Simulation summary

| formula | space group | case | method | surface energy [J/m2] |
|---|---|---|---|---|
| InBi | F-43m | (110) surface, 11.9 Å film | MACE-MPA-0 (machine-learned potential) | 0.27 |